triclinic Y₂IrO₅ (space group P1̄)
functional: r2SCAN
remark: the magnetic order is undecided
largest atomic magnetic moment: 0.50 μ_B
magnetisation μ0M: 0.00 T
energy by which FM order is favored over the best competing order: 0.0 meV per magnetic atom

RuRhInSb4 (space group P21/c)
functional: r²SCAN+rVV10
mass density: 8.19 g cm⁻³
energy above the convex hull of competing phases: 59 meV/atom
atomisation energy per atom: 4.07 eV per atom

orthorhombic LaBiO₂ (space group Cmcm)
functional: r²SCAN+rVV10
calculated energy gap: 0.00 eV

AgAl3O5 (space group Cm)
functional: r2SCAN
volume: 10.1 A^3/atom

Ti7MnC8 (space group Fm-3m)
functional: r2SCAN
compression modulus: 259 GPa

rhombohedral vanadium monoselenide (space group R3̄m)
functional: r²SCAN+rVV10
compression modulus: 84 GPa

monoclinic B₂SO₆ (space group C2)
functional: HSE06
calculated energy gap: 8.56 eV

monoclinic ZnCr₂(PO₄)₂ (space group C2/c)
functional: r²SCAN+U
total magnetic moment per atom: 0.00 μB per atom

tetragonal Na₂Rh₂Cd₂B (space group I4/mmm)
functional: r2SCAN
volume: 19.6 A^3/atom

beta-CoSn₃
functional: r2SCAN
largest atomic magnetic moment: 0.99 μ_B
magnetisation μ0M: 0.00 T
spin polarization ratio at the Fermi energy (absolute value): 0.00 %
energy by which FM order is favored over the best competing order: -30 meV per magnetic atom

orthorhombic MoMn₂C₂ (space group Cmcm)
functional: r2SCAN
volume: 10.7 A^3/atom

K2Nb4O11 (space group P-1)
functional: r2SCAN
total magnetic moment per atom: 0.00 μB per atom

orthorhombic NbMnP (space group Pnma)
functional: r2SCAN
volume: 13.5 A^3/atom

MnCoGe2 (space group P63/mmc)
functional: r2SCAN
mass density: 7.79 g cm⁻³
energy above the convex hull of competing phases: 220 meV/atom
atomisation energy per atom: 3.89 eV per atom
N(EF): 0.52 per eV per atom

C14 Laves phase NbFe₂ (space group P6₃/mmc), double counting: fixed, bands: r2scan, kelvin: 600
functional: r²SCAN+DMFT at 600 K with a fixed double counting, paramagnetic
paramagnetic DMFT band gap: 0.0 eV
largest long-lived local moment along one axis in paramagnetic DMFT: 0.65 μ_B
largest DMFT instantaneous local moment m_inst along the spin quantisation axis: 1.94 μ_B

triclinic TiNb₂O₅ (space group P1̄)
functional: r²SCAN+U
heat of formation: -2.87 eV per atom

BeMn4SiB4PoO12 (space group I-4)
functional: r²SCAN+U
heat of formation: -2.40 eV per atom

monoclinic Cu₃ScO₆ (space group C2/c)
functional: r2SCAN
total magnetic moment per atom: 0.00 μB per atom

orthorhombic LaV₂Ag (space group Cmcm)
functional: r2SCAN
volume: 21.3 A^3/atom

Ti2W5Fe6 (space group R-3m)
functional: r2SCAN
largest atomic magnetic moment: 2.22 μ_B
magnetisation μ0M: 0.00 T
spin polarization ratio at the Fermi energy (absolute value): 0.00 %
energy by which FM order is favored over the best competing order: -47 meV per magnetic atom

monoclinic niobium ditelluride
functional: r²SCAN+rVV10
compression modulus: 41 GPa

trigonal CuCoCr₂Te₆ (space group P3m1)
functional: r²SCAN+rVV10
remark: the magnetic order is undecided
largest atomic magnetic moment: 3.06 μ_B
magnetisation μ0M: 0.26 T
spin polarization ratio at the Fermi energy (absolute value): 16 %
energy by which FM order is favored over the best competing order: 0.0 meV per magnetic atom

trigonal CrSn₃P₄ (space group P3)
functional: r²SCAN+rVV10
calculated energy gap: 0.00 eV

orthorhombic Cu₂Mg₂O₃ (space group Pmn2₁)
functional: r2SCAN
heat of formation: -1.86 eV per atom